Computed values

Mn5Ni(10-10) surface (#189), 11.1 Å thin film
functional: DFT (PBEsol)
remark: doubtful
density of states within about 0.2 eV of the Fermi level: 1.130 states/eV per atom
spin polarisation near the Fermi level: 8.88 %
largest spin moment on one atom: 3.455 μB